DFT results

With r²SCAN+rVV10, we obtain for PbSn2Po3 (Immm) a states at the Fermi level of 0.009 per eV per atom.

Calculations on stannite CuZn2InSe4 with GW (G0W0 from r²SCAN) yield a quasiparticle weight at valence top of 0.71 and a quasiparticle weight at conduction bottom of 0.79.